{"formula": "Mg8La", "case": "(110)-oriented film, ~14 Å thick ({100} of the parent cubic lattice), outermost Mg replaced by Cd", "xc": "HSE03+SOC", "work function φ [eV]": 3.68}
{"formula": "NiCuSn2", "sg": "P-3m1, #164", "case": "(11-20) face, film thickness 8.0 Å", "xc": "r2SCAN", "work function φ [eV]": 4.61}
{"formula": "ZrPd5In4", "sg": "P4/mmm, #123", "case": "(110) face, film thickness 4.7 Å", "xc": "PBEsol", "work function φ [eV]": 4.33}
{"formula": "Ag3ZnIn8", "sg": "Pm-3m, #221", "case": "(111) face, film thickness 11.3 Å", "xc": "TASK", "work function φ [eV]": 3.88}
{"formula": "Sc4SiSe3", "sg": "I4/mmm, #139", "case": "(100) face, film thickness 13.5 Å", "xc": "HSE06", "work function φ [eV]": 3.13}
{"formula": "CaZn3Ga", "sg": "I4mm, #107", "case": "(100) face, film thickness 8.3 Å", "xc": "HISS", "work function φ [eV]": 3.37}
{"formula": "Zr2N", "sg": "P-3m1", "case": "(10-10) surface, 11.3 Å film", "xc": "LDA", "work function φ [eV]": 2.50}
{"formula": "Au3Ag2In", "sg": "P2/m, #10", "case": "(001) face, film thickness 6.4 Å", "xc": "HSE06", "remark": "doubtful: the k-mesh, or the interpolation on it, may be too coarse", "work function φ [eV]": 4.41}
{"formula": "RhCu2", "sg": "P-3m1, #164", "case": "(0001) face, film thickness 12.5 Å", "xc": "OFR2", "work function φ [eV]": 4.96}
{"formula": "RhPd2In6", "sg": "P-3m1, #164", "case": "(0001) face, film thickness 10.8 Å", "xc": "MS1", "work function φ [eV]": 3.91}
{"formula": "Ca3Ag2Ge4", "sg": "C2/m, #12", "case": "(010) face, film thickness 8.7 Å", "xc": "PBEsol", "work function φ [eV]": 3.60}
{"formula": "V5GaAl2", "sg": "I4/mmm", "case": "(100) surface, 3.7 Å film", "xc": "HSE06", "work function φ [eV]": 4.39}
{"formula": "BaRuP", "sg": "P4/nmm, #129", "case": "(100) face, film thickness 4.0 Å", "xc": "HSE06", "work function φ [eV]": 3.46}
{"formula": "ordered Hf0.2Ti0.8C", "sg": "I4/m, #87", "case": "(001) face, film thickness 8.7 Å", "xc": "r2SCAN+D3(BJ)+SOC", "work function φ [eV]": 4.27}
{"formula": "Ba3Mg2", "sg": "P4/mmm", "case": "(101) surface, 12.6 Å film", "xc": "HSE03", "work function φ [eV]": 2.66}
{"formula": "Hf8Al", "sg": "I4/mmm, #139", "case": "(001) face, film thickness 6.4 Å", "xc": "PBEsol", "work function φ [eV]": 3.91}
{"formula": "CoPdNi4", "sg": "P3m1, #156", "case": "(11-20) face, film thickness 5.1 Å", "xc": "PBEsol", "work function φ [eV]": 4.64}
{"formula": "Ag7In3", "sg": "C2/m, #12", "case": "(100) face, film thickness 14.6 Å", "xc": "r2SCAN", "work function φ [eV]": 4.21}
{"formula": "La4YGa5", "sg": "P4/mmm, #123", "case": "(110) face, film thickness 10.3 Å", "xc": "r2SCAN", "work function φ [eV]": 2.87}
{"formula": "NbNi2", "case": "(001) film, about 11 Å thick (on the ordered crystal's own axes)", "xc": "EV93", "work function φ [eV]": 4.03}
{"formula": "RuPtNi2Al4", "sg": "P4mm, #99", "case": "(110) face, film thickness 10.6 Å", "xc": "r2SCAN+rVV10", "work function φ [eV]": 4.89}
{"formula": "SrIrZn2", "sg": "R-3m, #166", "case": "(10-10) face, film thickness 9.9 Å", "xc": "PBEsol", "work function φ [eV]": 3.55}
{"formula": "Ba2RhNi2", "sg": "R-3m, #166", "case": "(11-20) face, film thickness 4.2 Å", "xc": "r2SCAN", "work function φ [eV]": 2.52}
{"formula": "AuCu2Sn4", "sg": "R-3m, #166", "case": "(0001) face, film thickness 8.9 Å", "xc": "optB88-vdW", "work function φ [eV]": 4.30}
{"formula": "ErRu2Si2", "sg": "I4/mmm, #139", "case": "(100) face, film thickness 6.2 Å", "xc": "PBEsol", "work function φ [eV]": 4.35}
{"formula": "Hf2Fe3Sn", "sg": "P63/mmc, #194", "case": "(10-10) face, film thickness 13.1 Å", "xc": "r2SCAN", "work function φ [eV]": 3.95}
{"formula": "WSeTe", "case": "gallium substituting for tungsten in a sheet, 25% Ga-doped", "xc": "r2SCAN", "remark": "doubtful", "work function φ [eV]": 5.35}
{"formula": "SrIr2Si2", "sg": "I4/mmm, #139", "case": "(100) face, film thickness 12.3 Å", "xc": "r2SCAN", "work function φ [eV]": 4.06}
{"formula": "CaPdMnGe2", "sg": "I-4m2, #119", "case": "(100) face, film thickness 8.3 Å", "xc": "LDA", "work function φ [eV]": 4.17}
{"formula": "Au3CuGa2", "sg": "Pmmn, #59", "case": "(010) face, film thickness 10.7 Å", "xc": "r2SCAN", "remark": "doubtful", "work function φ [eV]": 4.54}
{"formula": "Ag6Al", "sg": "I4/mmm, #139", "case": "(101) face, film thickness 8.7 Å", "xc": "vdW-DF3-opt2", "work function φ [eV]": 4.50}
{"formula": "Mg3RuPd2Sn3", "sg": "P-62m, #189", "case": "(10-10) face, film thickness 19.7 Å", "xc": "HSE06", "work function φ [eV]": 4.35}